Computed values

Task: estimate the ωB97M-V/SMD//B3LYP-D4 result for the second transition state in the aqueous cleavage of the Si-C bond of Si(OH)2F-CH3 (a cluster model of a low-k organosilicate) by HF with H3O⁺ (3 further explicit waters, etchant at 1 mol/L, its parts already together, associative path; at this point: Si-C breaks and H transfer).
Answer: WBI(Si–C_leaving) 0.45, IAO net charge q(Si) of the central atom 1.94 e and IAO atomic charge on the departing C atom -0.90 e

Task: estimate the ωB97M-V/SMD//B3LYP-D4 result for the third transition state in the aqueous cleavage of the Si-C bond of SiF3-CH2SiH3 (a cluster model of SiC or SiCO) by water (helped by ethylenediamine) (3 further explicit waters, etchant at 1 mol/L, associative path; at this point: Si-C breaks and H transfer).
Answer: WBI(Si–C_leaving) 0.16, IAO net charge q(Si) of the central atom 1.95 e and IAO atomic charge on the departing C atom -1.19 e

Q: What does ωB97M-V/SMD//B3LYP-D4 give for the intermediate in the aqueous oxidation of the Si-C bond of Si(OH)F2-CH3 (a cluster model of a low-k organosilicate) by peracetic acid (3 further explicit waters, etchant at 1 mol/L, multistep oxidation; at this point: adduct)?
A: The WBI(Si–C_leaving) is 0.75, the IAO net charge q(Si) of the central atom is 1.81 e and the IAO atomic charge on the departing C atom is -0.92 e.

Task: estimate the ωB97M-V/SMD//B3LYP-D4 result for the intermediate in the aqueous cleavage of the Si-C bond of Si(OH)3-CH3 (a cluster model of a low-k organosilicate) by F⁻ (6 further explicit waters, etchant at 1 mol/L, associative path; at this point: adduct).
Answer: WBI(Si–C_leaving) 0.76, IAO net charge q(Si) of the central atom 1.80 e, IAO atomic charge on the departing C atom -0.92 e and Wiberg bond order (WBO) of the new silicon–fluorine bond 0.39

Task: estimate the ωB97M-V/SMD//B3LYP-D4 result for the second intermediate in the aqueous cleavage of the Si-C bond of SiF3-CH3 (a cluster model of a low-k organosilicate) by F⁻ (6 further explicit waters, etchant at 1 mol/L, associative path; at this point: adduct).
Answer: WBI(Si–C_leaving) 0.72, IAO net charge q(Si) of the central atom 1.88 e, IAO atomic charge on the departing C atom -0.92 e and Wiberg bond order (WBO) of the new silicon–oxygen bond 0.38

Task: estimate the ωB97M-V/SMD//B3LYP-D4 result for the first transition state in the aqueous cleavage of the Si-C bond of SiF3-CH2SiH3 (a cluster model of SiC or SiCO) by HF with H3O⁺ (3 further explicit waters, etchant at 1 mol/L, its parts already together, associative path; at this point: Si-F forms and H transfer).
Answer: WBI(Si–C_leaving) 0.81, IAO net charge q(Si) of the central atom 1.98 e, IAO atomic charge on the departing C atom -1.14 e and Wiberg bond index (WBI) for the incipient Si–F bond 0.19

Q: What does ωB97M-V/SMD//B3LYP-D4 give for the intermediate in the aqueous cleavage of the Si-C bond of Si(OSiH3)(OH)2-CH3 (a cluster model of a low-k organosilicate) by water (helped by ethylenediamine) (3 further explicit waters, etchant at 1 mol/L, associative path; at this point: adduct)?
A: The WBI(Si–C_leaving) is 0.76, the IAO net charge q(Si) of the central atom is 1.76 e and the IAO atomic charge on the departing C atom is -0.92 e.

Q: What does ωB97M-V/SMD//B3LYP-D4 give for the third transition state in the aqueous cleavage of the Si-C bond of Si(OH)2F-CH3 (a cluster model of a low-k organosilicate) by two HF (3 further explicit waters, etchant at 1 mol/L, its parts already together, associative path; at this point: Si-C breaks and H transfer)?
A: The WBI(Si–C_leaving) is 0.40, the IAO net charge q(Si) of the central atom is 1.95 e and the IAO atomic charge on the departing C atom is -0.91 e.

Task: estimate the ωB97M-V/SMD//B3LYP-D4 result for the second intermediate in the aqueous cleavage of the Si-C bond of SiF3-CH2Cl (a cluster model of a low-k film, as made or after a plasma) by F⁻ (3 further explicit waters, etchant at 1 mol/L, associative path; at this point: adduct).
Answer: WBI(Si–C_leaving) 0.66, IAO net charge q(Si) of the central atom 1.90 e, IAO atomic charge on the departing C atom -0.68 e and Wiberg bond order (WBO) of the new silicon–oxygen bond 0.37